Simulation summary

With PBEsol, we obtain for BaCrF₆ (space group #148) an elastic constant C44 of 2.68 GPa and a largest single-site spin moment (m_max) of 1.686 Bohr magnetons.
With PBEsol, we obtain for LiMgTlF4 (space group I4mm) an elastic constant C44 of -0.88 GPa.
Calculations on BaSrLa4Mg2O10 (space group I422) with SevenNet-l3i5+D3(BJ) (machine-learned potential) yield an elastic constant C44 of 60.00 GPa, a Poisson's ratio (Hill) of 0.271, an aggregate compressional wave velocity V_P of 5.526 km/s, a v_t (polycrystal) of 3.098 km/s and a Debye temperature from elastic constants of 415.3 K.
Calculations on BaEu₄Mg (space group #123) with PET-OMat-S (machine-learned potential) yield an elastic constant C44 of 12.75 GPa, a Poisson's ratio (Hill) of 0.210, an aggregate compressional wave velocity V_P of 2.127 km/s, a v_t (polycrystal) of 1.288 km/s and a Debye temperature from elastic constants of 120.7 K.
With PET-OMAD-S (machine-learned potential), we obtain for La₃SeS₂ (space group #164) an elastic constant C44 of 53.47 GPa, a Poisson's ratio (Hill) of 0.378, an aggregate compressional wave velocity V_P of 4.232 km/s, a v_t (polycrystal) of 1.877 km/s and a Debye temperature from elastic constants of 214.3 K.
Calculations on KBrCl₂ (space group #166) with HISS yield an elastic constant C44 of 6.27 GPa.
With PET-OMat-S (machine-learned potential), we obtain for CuAgMnSiTe₄ (space group #82) an elastic constant C44 of 23.19 GPa, a Poisson's ratio (Hill) of 0.333, an aggregate compressional wave velocity V_P of 3.538 km/s, a v_t (polycrystal) of 1.769 km/s and a Debye temperature from elastic constants of 191.7 K.
With MACE-MPA-0 (machine-learned potential), we obtain for Ti₂ZnGe (space group #139) an elastic constant C44 of 99.35 GPa, a Poisson's ratio (Hill) of 0.289, an aggregate compressional wave velocity V_P of 5.858 km/s, a v_t (polycrystal) of 3.192 km/s and a Debye temperature from elastic constants of 427.4 K.
Experimentally, MgSiO3 (enstatite, Pbca) has a Poisson's ratio of 0.22 and a Debye temperature of 731 K (298 K, from elastic constants, from room-temperature elastic moduli). Experimentally, MgSiO3 (orthorhombic) has a longitudinal speed of sound of 8.078 km/s (single crystal, 298 K, Hill average from single-crystal elastic constants, Brillouin scattering). Experimentally, MgSiO3 (perovskite, Pnma) has a transverse speed of sound of 6.53 km/s (298 K). With PET-OMat-S (machine-learned potential), we obtain for LiNbO3-type magnesium metasilicate an elastic constant C44 of 125.5 GPa, a Poisson's ratio (Hill) of 0.239, an aggregate compressional wave velocity V_P of 10.11 km/s, a v_t (polycrystal) of 5.924 km/s and a Debye temperature from elastic constants of 953.2 K.
Calculations on RbLi₂InCl₆ (space group #148) with PET-MAD-S 1.6 (machine-learned potential) yield an elastic constant C44 of 4.24 GPa, a Poisson's ratio (Hill) of 0.314, an aggregate compressional wave velocity V_P of 3.274 km/s, a v_t (polycrystal) of 1.704 km/s and a Debye temperature from elastic constants of 187.3 K.
With SevenNet-l3i5 (machine-learned potential), we obtain for YNi₂Ge (space group #166) an elastic constant C44 of 33.06 GPa, a Poisson's ratio (Hill) of 0.317, an aggregate compressional wave velocity V_P of 4.942 km/s, a v_t (polycrystal) of 2.558 km/s and a Debye temperature from elastic constants of 333.1 K.
Calculations on ordered HgSe₀.₂Te₀.₈ (space group #119) with PBEsol yield an elastic constant C44 of 20.36 GPa, a Poisson's ratio (Hill) of 0.356, an aggregate compressional wave velocity V_P of 2.801 km/s, a v_t (polycrystal) of 1.326 km/s and a Debye temperature from elastic constants of 138.1 K.
With PET-MAD-S 1.6 (machine-learned potential), we obtain for MgRhAl (space group P-62m) an elastic constant C44 of 60.26 GPa, a Poisson's ratio (Hill) of 0.323, an aggregate compressional wave velocity V_P of 5.540 km/s, a v_t (polycrystal) of 2.833 km/s and a Debye temperature from elastic constants of 374.0 K.
With PET-OMat-S (machine-learned potential), we obtain for Hf₄RuAl (space group #97) an elastic constant C44 of 23.45 GPa, a Poisson's ratio (Hill) of 0.449, an aggregate compressional wave velocity V_P of 3.546 km/s, a v_t (polycrystal) of 1.079 km/s and a Debye temperature from elastic constants of 135.5 K.
Calculations on Hg₄SSe₂Te (space group #160) with Stillinger-Weber (force field) yield an elastic constant C44 of 16.55 GPa, a Poisson's ratio (Hill) of 0.348, an aggregate compressional wave velocity V_P of 3.014 km/s, a v_t (polycrystal) of 1.456 km/s and a Debye temperature from elastic constants of 159.4 K.
With MACE-MPA-0 (machine-learned potential), we obtain for La₂CuAl₃ (space group #156) an elastic constant C44 of 41.04 GPa, a Poisson's ratio (Hill) of 0.222, an aggregate compressional wave velocity V_P of 4.449 km/s, a v_t (polycrystal) of 2.659 km/s and a Debye temperature from elastic constants of 306.9 K.
With PET-OMAD-S (machine-learned potential), we obtain for K₂ZnSiS₄ (space group #82) an elastic constant C44 of 15.34 GPa, a Poisson's ratio (Hill) of 0.335, an aggregate compressional wave velocity V_P of 4.304 km/s, a v_t (polycrystal) of 2.142 km/s and a Debye temperature from elastic constants of 248.3 K.
With PET-OMat-S (machine-learned potential), we obtain for Ta₂V₃Cu (space group #166) an elastic constant C44 of 65.03 GPa, a Poisson's ratio (Hill) of 0.349, an aggregate compressional wave velocity V_P of 4.797 km/s, a v_t (polycrystal) of 2.309 km/s and a Debye temperature from elastic constants of 314.9 K.
Calculations on ZnLaScCd (space group F-43m) with PBEsol yield an elastic constant C44 of 31.77 GPa, a Poisson's ratio (Hill) of 0.343, an aggregate compressional wave velocity V_P of 3.776 km/s, a v_t (polycrystal) of 1.845 km/s and a Debye temperature from elastic constants of 214.9 K.
With PET-OMat-S (machine-learned potential), we obtain for Pt3Ni2Ag (space group P4/mmm) an elastic constant C44 of 71.80 GPa, a Poisson's ratio (Hill) of 0.347, an aggregate compressional wave velocity V_P of 4.149 km/s, a v_t (polycrystal) of 2.010 km/s and a Debye temperature from elastic constants of 276.4 K.
With PET-OMat-S (machine-learned potential), we obtain for HfV₂N (space group #129) an elastic constant C44 of 52.97 GPa, a Poisson's ratio (Hill) of 0.321, an aggregate compressional wave velocity V_P of 5.714 km/s, a v_t (polycrystal) of 2.931 km/s and a Debye temperature from elastic constants of 416.9 K.
Calculations on CaSnTe2 (space group P4/mmm) with SevenNet-l3i5 (machine-learned potential) yield an elastic constant C44 of 10.27 GPa, a Poisson's ratio (Hill) of 0.271, an aggregate compressional wave velocity V_P of 3.300 km/s, a v_t (polycrystal) of 1.849 km/s and a Debye temperature from elastic constants of 191.1 K.
With PET-OMat-S (machine-learned potential), we obtain for Sr₂CaO₃ (space group #164) an elastic constant C44 of 59.94 GPa, a Poisson's ratio (Hill) of 0.231, an aggregate compressional wave velocity V_P of 6.127 km/s, a v_t (polycrystal) of 3.623 km/s and a Debye temperature from elastic constants of 469.9 K.
Calculations on LaRhP (space group P-6m2) with PET-OMAD-S (machine-learned potential) yield an elastic constant C44 of 33.85 GPa, a Poisson's ratio (Hill) of 0.402, an aggregate compressional wave velocity V_P of 4.356 km/s, a v_t (polycrystal) of 1.761 km/s and a Debye temperature from elastic constants of 218.8 K.